Computed values

When a neutral tungsten antisite on the silicon site (WSi) in WSiC2 [P63mc] (32-atom cell, from the pure elements) is calculated with LAK (remark: doubtful: it includes the strain energy of another functional's geometry), the formation energy is 1.42 eV.

When a neutral germanium antisite on the antimony site (GeSb) (site 2 of 2) in GeSb2S4 [R3m] (28-atom cell, from the pure elements) is calculated with DFT-LDA, the formation energy is -0.29 eV.

When a neutral hafnium vacancy (VHf) in FeB-type HfSi (32-atom cell, Hf-rich) is calculated with SevenNet-l3i5 (machine-learned potential), the formation energy is 3.47 eV.

We ran optB86b-vdW on a neutral Mo interstitial in WMo3S8 [Pmm2] (24-atom cell, from the pure elements) (remark: doubtful: it includes the strain energy of another functional's geometry) and found that its formation energy is 2.52 eV.

We ran PET-OMat-S (machine-learned potential) on a neutral tellurium antisite on the selenium site (TeSe) (next to 1 Hf and 2 Pt) in a sheet of HfPtSe2Te2 (36-atom cell, from the pure elements) and found that its formation energy is 0.13 eV.

We ran WC on a neutral potassium vacancy (VK) in antifluorite K2S (24-atom cell, K-rich) (remark: doubtful: it includes the strain energy of another functional's geometry) and found that its formation energy is 2.97 eV.

When a neutral lutetium vacancy (VLu) in LuRu2Si2 [I4/mmm] (25-atom cell, from the pure elements) is calculated with r2SCAN meta-GGA (remark: doubtful: it includes the strain energy of another functional's geometry), the formation energy is 4.85 eV.

When a neutral aluminum antisite on the copper site (AlCu) in LuCu4Al8 [Immm] (26-atom cell, from the pure elements) is calculated with MACE-MPA-0 (machine-learned potential), the formation energy is 0.99 eV.

When a neutral indium vacancy (VIn) (site 2 of 3) in In7Bi [P-6m2] (24-atom cell, In-rich) is calculated with PBE+D3(BJ) (remark: doubtful: it includes the strain energy of another functional's geometry), the formation energy is 0.41 eV.

When a neutral germanium vacancy (VGe) in MgZnSiGeO6 [R3] (40-atom cell, from the pure elements) is calculated with PET-OMat-S (machine-learned potential), the formation energy is 9.47 eV.

We ran WC on a neutral Sb-on-Ga antisite in CuPt-ordered InGaSb2 [R3m] (28-atom cell, from the pure elements) (remark: doubtful: it includes the strain energy of another functional's geometry) and found that its formation energy is 1.52 eV.

When a neutral Nb vacancy (site 4 of 4) in Nb6BC3 [C2] (30-atom cell, from the pure elements) is calculated with optB88-vdW (remark: doubtful: it includes the strain energy of another functional's geometry), the formation energy is 2.92 eV.

When a neutral phosphorus antisite on the aluminum site (PAl) (next to 3 As and 1 P) in Al2PAs [P3m1] (under +1.2% of biaxial strain in the (0001) plane, 36-atom cell, from the pure elements) is calculated with GGA-PBE, the formation energy is 2.63 eV.

When a neutral nitrogen vacancy (VN) (site 3 of 3) in Ga5AlN5P [R3] (24-atom cell, from the pure elements) is calculated with MACE-MPA-0 (machine-learned potential), the formation energy is 2.80 eV.

We ran PBE+D3(BJ) on a neutral hydrogen interstitial (H_i) in Sb8Se5S7 [Pm] (40-atom cell, from the pure elements) and found that its formation energy is 0.77 eV.

We ran GGA-PBEsol on a neutral Ti vacancy in ZrTiN2 [Pmmn] (32-atom cell, from the pure elements) (remark: doubtful: it includes the strain energy of another functional's geometry) and found that its formation energy is 3.80 eV.